Simulation summary

| crystal | case | functional | remark | standard Gibbs free energy change at 25 °C [kJ mol⁻¹] |
|---|---|---|---|---|
| aqueous conversion of [SnF(OH)(H2O)2] (seesaw, singlet) to [SnF(OH)(H2O)] (trigonal pyramidal, singlet) | balanced with H2O(l) | ωB97M-V/SMD//B3LYP-D4 with 12 explicit outer waters and a learned potential's vibrations | not checked against measurements; unsure by about 10 kJ/mol | 4.0 |
| aqueous conversion of [Mg(C6H4O2)(H2O)4] (octahedral, singlet, ligand bound by 2 phenolic O) to [Mg(C6H5O2)(OH)(H2O)3] (octahedral, singlet, ligand bound by 1 phenolic O and 1 phenolic OH, protonated at coordinated phenolic O) | balanced by liquid water; ligand, in any protonation state: catecholate | LC-ωPBE-D3(BJ)/SMD//B3LYP-D4 with no outer waters | not checked against measurements | 21.9 |
| aqueous conversion of [Fe(C3H2O4)(OH)(H2O)3] (octahedral, sextet, ligand bound by 2 carboxyl O) to [Fe(C3H2O4)(OH)(H2O)2] (trigonal bipyramidal, sextet, ligand bound by 2 carboxyl O) | balanced by liquid water; ligand, in any protonation state: malonate | ωB97M-V/SMD//B3LYP-D4 with no outer waters | not checked against measurements | 3.8 |
| aqueous conversion of [Cu(C4H4O5)(H2O)5] (octahedral, doublet, ligand bound by 1 carboxyl O, protonated at alcohol O) to [Cu(C4H4O5)(H2O)2] (square pyramidal, doublet, ligand bound by 1 alcohol OH and 2 carboxyl O, protonated at coordinated alcohol O) | balanced by liquid water; ligand, in any protonation state: L-malate | ωB97M-V/SMD//B3LYP-D4 with no outer waters | not checked against measurements | -14.1 |